## LiBiO$_3$ (lithium bismuthate) (space group R$\bar{3}$c, No. 167), (11$\bar{2}$0) surface plane, 5.5-Å-thick slab
TPSS results
ionization potential: 7.0 eV

## ordered Ga$_{0.5}$Al$_{0.5}$N(010) surface (space group Pmc2$_1$, No. 26), 16.5-Å-thick slab
DFT (PBE) results
ionization potential: 5.8 eV

## ordered Sb$_2$Se$_{2.5}$S$_{0.5}$, atomically thin sheet
r2SCAN meta-GGA results
ionization potential: 5.9 eV

## PdSeS(010) surface (space group P2$_1$/c, No. 14), 5.8-Å-thick slab
DFT (PBE) results
ionization potential: 5.2 eV

## zinc-blende tin carbide(110) surface (space group F$\bar{4}$3m, No. 216), d$_{slab}$ = 3.6 Å, hydrogen termination
HSE06@PBE results
ionization potential: 5.5 eV

## BiGeSbSe3Te, nanosheet
DFT (PBE) results
remark: doubtful
ionization potential: 5.6 eV

## GeBi$_2$Te$_4$ (space group R$\bar{3}$m, No. 166), atomically thin sheet, thickness 1 layer
PBE+SOC results
ionization potential: 5.1 eV

## Hg2AsI (space group R3m), (11-20) surface, 9.0 Å film
DFT (PBEsol) results
ionization potential: 5.2 eV